DFT results

amorphous HfO2 film surface with an areal OH density of 6.7/nm², reaction O-H* + LaCp3 → O-La(C5H5)2* + CpH (LaCp3 = tris(cyclopentadienyl)lanthanum) at a full inhibitor layer of aniline (bound by aniline + OH* → C6H6N* + H2O; 4.2 per nm²), less one molecule per cell,, 1.19 nm² cell, gas at 10 Pa; transition-state theory on rev-vdW-DF2//r2SCAN+rVV10 (remark: not checked against measurements; a surface atom is drawn up, over an unknown barrier; an unconfirmed saddle; one patch of a glass that a learned potential made; with estimated vibrations); decadic logarithm of the rate coefficient in s⁻¹ for reaction out of the adsorbed state at 250 °C: -4.8
bare tungsten(110), reaction [C6H5N]H* + Mo(NMe2)4 → [C6H5N]Mo(NMe2)3* + HNMe2 (Mo(NMe2)4 = tetrakis(dimethylamido)molybdenum) at a full inhibitor layer of aniline (bound by aniline → C6H6N* + ½ H2; 2.7 per nm²), less one molecule per cell,, 1.48 nm² cell, gas at 10 Pa; transition-state theory on rev-vdW-DF2//r2SCAN+rVV10 (remark: not checked against measurements; its electronic state is in doubt; with estimated vibrations); decadic logarithm of the rate coefficient in s⁻¹ for reaction out of the adsorbed state at 250 °C: -0.9
α-cristobalite SiO2(101) surface with 4.9 Si-H groups per nm², reaction Si-H* + Ru(PhEt)(Et-chd) → Si-Ru(PhEt)(Et-chd·H)* (Ru(PhEt)(Et-chd) = (1-ethyl-1,4-cyclohexadiene)(ethylbenzene)ruthenium), 1.63 nm² cell, gas at 10 Pa; transition-state theory on optB88-vdW//r2SCAN+rVV10 (remark: r2SCAN+rVV10 missed its lab check on sticking probabilities; a lower path may exist; with estimated vibrations); decadic logarithm of the rate coefficient in s⁻¹ for reaction out of the adsorbed state at 250 °C: -1.9
bare ruthenium(0001), reaction [C6H17N2Si]* + Ru(acac)3 → acac* + [C6H17N2Si]Ru(acac)2* (Ru(acac)3 = tris(acetylacetonato)ruthenium) at a full inhibitor layer of bis(dimethylamino)dimethylsilane (bound by SiMe2(NMe2)2 → SiC6H17N2* + ½ H2; 1.9 per nm²), 1.57 nm² cell, gas at 10 Pa; transition-state theory on optB88-vdW//r2SCAN+rVV10 (remark: not checked against measurements; from a constrained structure, not a true saddle; with estimated vibrations); decadic logarithm of the rate coefficient in s⁻¹ for reaction out of the adsorbed state at 250 °C: -23.6
clean (100)-oriented TiN surface, reaction Mo(CO)6 → Mo(CO)5* + CO* at a full inhibitor layer of 1,2,4-triazole (bound by triazole → C2H2N3* + ½ H2; 5.6 per nm²), 1.78 nm² cell, gas at 10 Pa; transition-state theory on rev-vdW-DF2//r2SCAN+rVV10 (remark: not checked against measurements; from a constrained structure, not a true saddle; its electronic state is in doubt; with estimated vibrations); decadic logarithm of the rate coefficient in s⁻¹ for reaction out of the adsorbed state at 250 °C: -34.0
bare Cu(111), reaction [C8H18O3P]* + Ru(tmm)(CO)3 → [C8H18O3P]Ru(tmm)(CO)2* + CO (Ru(tmm)(CO)3 = tricarbonyl(trimethylenemethane)ruthenium) at a full inhibitor layer of octylphosphonic acid (bound by OctPO3H2 → PC8H18O3* + ½ H2; 5.4 per nm²), 1.48 nm² cell, gas at 10 Pa; transition-state theory on rev-vdW-DF2//r2SCAN+rVV10 (remark: not checked against measurements; an inhibitor lifts off the surface, over an unknown barrier; from a constrained structure, not a true saddle; with estimated vibrations); decadic logarithm of the rate coefficient in s⁻¹ for reaction out of the adsorbed state at 250 °C: -50.1